HSE06 run on zinc-blende CdTe, Vac_Te center, minimum-energy configuration at every charge state (remark: not checked against measurements) finished: Ω_rel at q = 0 = -20.9 Å^3, lowest (most negative or least positive) strain derivative of the formation energy among defect orientations, (001) biaxial tension, q = 0 = 21 meV/%, maximum dE_f/dε over defect orientations for biaxial tensile strain in the (001) plane, charge state 0 = 67 meV/%, lowest slope of formation energy vs. tensile strain among defect orientations, uniaxial stress along [110], charge 0 = 1 meV/%, strain sensitivity of the defect formation energy under [110] uniaxial tensile stress, signed maximum over orientations (q = 0) = 65 meV/%
PBE0-D3(BJ) on r2SCAN+rVV10 geometries run on densified glassy SiO2, reaction Si-O + H2 → Si-H + H-O of one molecule with one Si-O bond, single site chosen for a low-energy product: bond length 1.65 Å, Si under attack with 4 O neighbors, departing O with 2 Si neighbors and a bond angle of 124° (remark: barely checked against measurements; the glass is a bond-switching model; probably about 0.2 eV too low, to judge by coupled cluster on molecules) finished: energy of the activated complex relative to the free gas and the bare glass = 2.15 eV, barrier height from the molecule's lowest-energy configuration adjacent to the bond = 1.95 eV
r2SCAN run on a-In-Ga-O (cation ratio In:Ga = 2:1), In atom (bonded to 6 O; 3.84 Å from the defect) at interstitial H (charge -1; as a hydroxyl; nearest metals In at 2.6 Å, In at 2.8 Å, In at 2.8 Å, In at 2.8 Å and Ga at 2.8 Å) (remark: not checked against measurements; a learned potential made the glass; metals trap two of the electrons, and in HSE06 such forms are almost never as stable as charge +1; includes a lasting rearrangement of the glass; without the cell's charged background, about 0.2 eV higher per unit of positive charge; with the core hole its sign may differ) finished: In 1s binding energy shift without final-state effects, relative to the In average in the defect-free film = -0.25 eV, change in the atom's initial-state In 1s binding energy on introducing the defect = -0.20 eV
r2SCAN+rVV10 run on one In atom on free-standing pristine monolayer 1H-WSe2, at its deepest site finished: out-of-plane distance from the centre plane of the sheet = 4.11 angstrom, Bader effective charge of In, positive for electron loss = 0.44 e, μ_In (Hirshfeld) = 0.34 μB, net spin moment = 1 μB, nearest-neighbour In–Se distance = 2.97 angstrom
HSE06 run on HfO2 (Pca21), C on O's site, on the O site with 4 Hf neighbours at a mean 2.18 Å, net spin 0 μB at charge +2 and 1 μB at charge +1, in a metastable form at charge +2 (remark: such values missed their lab check) finished: E(q = +2, R_eq of q = +1) − E(q = +2, R_eq of q = +2) = 1.37 eV, Huang–Rhys S of the final charge state +2 after a vertical transition at the geometry of charge state +1 = 43, effective vibrational quantum ħΩ at charge +2 along the generalized coordinate Q between charge states +2 and +1 = 27 meV, E(q = +1, R_eq of q = +2) − E(q = +1, R_eq of q = +1) = 1.44 eV, Huang–Rhys S of the final charge state +1 after a vertical transition at the geometry of charge state +2 = 43, effective vibrational quantum ħΩ at charge +1 along the generalized coordinate Q between charge states +2 and +1 = 29 meV
RPBE//rev-vdW-DF2 run on dissociation of adsorbed (CH3)3CNH2 into adsorbed CH3C(CH2)(CH3)NH2 and H on Cl-precovered Mo(110) (8.0 Cl atoms per nm²), cell cross-section 1.12 nm^2 (remark: the barrier may be too high, as the path starts above the reactants' lowest state) finished: transition-state energy referenced to the vapor-phase reactant = 2.96 eV, ΔE_a,app (covered − clean), with gas-phase reference states = 2.46 eV
transition-state theory on PBEsol with r2SCAN+rVV10's prefactor run on lone V ad-atom on Ru(0001) (remark: the same calculation in r2SCAN+rVV10 missed its lab check on barriers) finished: per-path rate constant for hopping in the lowest-barrier direction at 25 °C = 53000 s⁻¹, per-path rate constant for hopping in the lowest-barrier direction at 100 °C = 2.1e+06 s⁻¹, per-path rate constant for hopping in the lowest-barrier direction at 250 °C = 1.5e+08 s⁻¹, per-path rate constant for hopping in the lowest-barrier direction at 400 °C = 1.5e+09 s⁻¹
PBEsol on r2SCAN geometries run on NbC (Fm-3m), vacancy-assisted K migration, replacing niobium, with a niobium-site vacancy as its partner (remark: not checked against measurements; the ideal crystal is unstable in this method; may not be converged with the cell's size; the host rearranges differently round the pair and the lone vacancy) finished: solute–vacancy binding enthalpy at 0 K (positive when the pair is bound) = 1.10 eV
HSE06 on r2SCAN geometries run on amorphous Ga2O3, Ga atom (bonded to 4 O; 3.96 Å from the defect) at an O vacancy (charge +2; the missing O was bonded to 3 Ga; nearest metals Ga at 1.9 Å, Ga at 2.2 Å, Ga at 2.9 Å, Ga at 3.0 Å and Ga at 3.2 Å) (remark: such values missed their lab check; a learned potential made the glass; includes a lasting rearrangement of the glass) finished: ⁷¹Ga C_Q = 17.8 MHz
HSE06-D3(BJ)//r2SCAN+rVV10 run on (100) silicon with a 2×1 dimer reconstruction and every dimer atom singly H-terminated, etch step (*Si)2(*SiH)SnH + H2O2(g) → (*Si)(*SiH)SnH(OH) + *Si(OH) (H2O2 breaking the Sn-Si back bond; Sn in place of the reacting Si atom), supercell cross-section 1.18 nm² (remark: its k-points omit Γ, so the gap may be too wide) finished: computed initial thin-slab band gap including surface states = 2.08 eV, E_HOMO (slab, before reaction, vs. vacuum) = -5.39 eV, E_LUMO (slab, before reaction, vs. vacuum) = -3.31 eV, computed HOMO–LUMO gap of the thin slab with the reaction products adsorbed, including surface states = 2.19 eV
ωB97M-V//ωB97X-D3(BJ) run on gas-phase dissociation Ru(CO)4(py)⁺ → Ru(CO)4⁺ + pyridine, py: pyridine (remark: not checked against measurements; far from the other functionals) finished: E_diss at 0 K = 1.82 eV
RPBE run on Mo substituting for Sc at the Σ11 (113)[1-10] symmetric tilt grain boundary in L12 Al3Sc, 0.9 solute atoms per nm² (remark: not checked against measurements) finished: energy of segregation from the same kind of site in bulk Al3Sc to the most stable site (negative if bound) = -0.75 eV
r2SCAN+rVV10 run on Cl-covered Si0.5Ge0.5(100) surface (2×1, 1 Cl on each dimer atom), etch step (*Ge)GeCl3 + Cl2(g) → *GeCl + GeCl4(g) (Cl2 breaking the last Ge-Ge back bond; once the site has reacted with 2 Cl2), before its 2.57 Å bond breaks, the reacting Ge has bonded neighbors Cl at 2.17, 2.17, 2.19 Å and Ge at 2.57 Å, simulation cell area 1.22 nm² (remark: includes the strain of a crowded layer; its k-points omit Γ, so the gap may be too wide; one random arrangement of the alloy) finished: E_HOMO (slab, before reaction, vs. vacuum) = -6.57 eV, E_LUMO (slab, before reaction, vs. vacuum) = -5.01 eV
HSE06-D3(BJ) on r2SCAN+rVV10 geometries run on one HCl molecule on free-standing graphene with a 16-atom hole (four rings, fused as in pyrene) whose 10 rim atoms are replaced by O (remark: r2SCAN+rVV10 missed its lab check on the few such cases measured) finished: physisorption energy (negative if bound) = -0.177 eV
r2SCAN run on AlTi2C (P6_3/mmc), Nb diffusing interstitially finished: magnetic moment of Nb at the transition state = 0.16 μB, saddle-point relaxation volume = 13.6 Å^3, closest Nb-Ti contact in the saddle-point configuration = 2.69 angstrom, closest Nb-Al contact in the saddle-point configuration = 2.72 angstrom
HSE06 on r2SCAN geometries run on amorphous In-Zn oxide (In:Zn = 1:1), O atom (bonded to 2 In and 2 Zn; 3.54 Å from the defect) at an O vacancy with one H 2.0 Å away (charge -1; as H on metal; the missing O was bonded to 1 In and 3 Zn; the metals nearest to the vacant site are In at 1.6 Å, Zn at 1.9 Å, Zn at 2.1 Å, Zn at 2.6 Å and Zn at 3.3 Å) (remark: such values missed their lab check; a learned potential made the glass; it may ionize in a larger cell; metals trap two of the electrons, and in HSE06 such forms are almost never as stable as charge +1; the sign means little, as η is near 1) finished: C_Q(¹⁷O) = 1.74 MHz